{"formula": "monoclinic Rb4BiAsI10O30", "sg": "C2, monoclinic", "xc": "r²SCANh", "computed least direct gap [eV]": 4.22, "computed band gap with spin-orbit coupling [eV]": 4.00, "density [g/cm³]": 4.89, "energy above competing phases [meV/atom]": 27}
{"formula": "orthorhombic Na3Ca2TaO6", "sg": "Fddd, orthorhombic", "case": "ion: O, by: vacancy, directions: 3", "xc": "a learned potential (on structures that it relaxed and DFT didn't)", "migration barrier for O by vacancies in all three directions, by a learned potential [eV]": 2.61}
{"formula": "triclinic Ba2Zr3ReF20", "sg": "P1, triclinic", "xc": "r2SCAN", "density [g/cm³]": 4.63, "energy above competing phases [meV/atom]": 50, "cohesive energy [eV/atom]": 5.53}
{"formula": "PdSeS", "sg": "P212121", "xc": "r²SCAN+rVV10", "net moment [μB per atom]": 0.00}
{"formula": "K2UOS3", "sg": "Pnma", "xc": "r2SCAN", "shear modulus [GPa]": 12, "Young's modulus [GPa]": 31}
{"formula": "triclinic Li3Cu8 (012)", "sg": "P-1, triclinic", "xc": "r2SCAN", "surface energy [J/m²]": 1.19}
{"formula": "tetragonal Ag2BeSnTe4", "sg": "I-4, tetragonal", "xc": "a search for surface states (r²SCAN+rVV10)", "remark": "may differ on a face or cut of like energy", "computed semilocal surface band gap [eV]": 0.34}
{"formula": "La3Ni3Si7", "sg": "Amm2", "case": "(108) surface, no spin", "xc": "r2SCAN", "surface energy [J/m²]": 1.36}
{"formula": "orthorhombic Cu2NiO3 (011)", "sg": "Pmmn, orthorhombic", "xc": "r2SCAN", "remark": "may be polar", "surface energy [J/m²]": 0.92}
{"formula": "orthorhombic Y3ZrN4 (201)", "sg": "Cmmm, orthorhombic", "xc": "r²SCAN+rVV10", "surface energy [J/m²]": 1.44}
{"formula": "Mn5Fe5Ga2", "sg": "C2/m", "case": "(001) surface", "xc": "RPBE", "adsorption energy of O by RPBE [eV]": -1.59, "adsorption energy of C by RPBE [eV]": 0.58, "adsorption energy of C less that of O by RPBE [eV]": 2.167}
{"formula": "orthorhombic Al2GeO5", "sg": "Pnnm, orthorhombic", "case": "point defect Mn_{i}", "xc": "r2SCAN", "volume that one added Mn atom takes up [Å³]": -4.3, "change of the cell's net moment with one Mn atom added [μB]": 5}
{"formula": "monoclinic Zn2Sn2Sb3P", "sg": "C2, monoclinic", "xc": "HSE06", "computed band gap [eV]": 0.64}
{"formula": "orthorhombic TiGeO4", "sg": "Cmcm, orthorhombic", "xc": "r2SCAN", "bulk modulus [GPa]": 107}
{"formula": "monoclinic Zr8C4O3", "sg": "C2/m, monoclinic", "case": "point defect B_{i}", "xc": "r2SCAN", "binding energy of one added B atom [eV]": 1.28, "volume that one added B atom takes up [Å³]": 3.7, "change of the cell's net moment with one B atom added [μB]": 0.00}
{"formula": "orthorhombic SrNiIn4 (001)", "sg": "Pmma, orthorhombic", "xc": "r2SCAN", "remark": "on (001), N next to Sr, H to In and Sr", "barrier to splitting adsorbed NH3 in r2SCAN [eV]": 1.10, "barrier to splitting gaseous NH3 in r2SCAN [eV]": 0.33, "transition-state energy for splitting NH3 in r2SCAN [eV]": 0.332}
{"formula": "orthorhombic Mn2Co3Si", "sg": "Cmmm, orthorhombic", "xc": "r2SCAN", "spin polarisation of the current, negative for the minority spin [%]": 75, "lowest plasma frequency of any direction [eV]": 2.66, "highest plasma frequency of any direction [eV]": 3.21, "resistivity times mean free path [10⁻¹⁶ Ω m²]": 19.0, "resistivity times mean free path, along the best axis [10⁻¹⁶ Ω m²]": 16.1, "resistivity times mean free path, along the worst axis [10⁻¹⁶ Ω m²]": 21.5}
{"formula": "orthorhombic BaCaPb (100)", "sg": "Pnma, orthorhombic", "xc": "r²SCAN+rVV10", "remark": "about 0.6 eV more on a face of like energy", "semilocal electron affinity [eV]": 1.70, "semilocal ionisation energy [eV]": 2.18}
{"formula": "Ca7GeTa12O38", "sg": "R3", "xc": "r²SCANh", "energy of formation [eV per atom]": -3.10}
{"formula": "cubic ReGa26As27", "sg": "F-43m, cubic", "xc": "r2SCAN", "energy of formation [eV per atom]": -0.40}
{"formula": "tetragonal CuGa5Se8", "sg": "P-42m, tetragonal", "xc": "r2SCAN", "shear modulus [GPa]": 27, "Young's modulus [GPa]": 68}
{"formula": "Y2AlSi2", "sg": "Immm", "xc": "r2SCAN", "energy of the cheapest swap of two unlike atoms [eV]": 1.18}
{"formula": "HfZr5N3", "sg": "Cmmm", "case": "(201) surface", "xc": "r2SCAN", "surface energy [J/m²]": 2.06}
{"formula": "rhombohedral Sr7MgMn4Fe4O24 (10-10)", "sg": "R3m, rhombohedral", "xc": "r2SCAN", "remark": "perhaps lowered by a distortion", "surface energy [J/m²]": 1.10}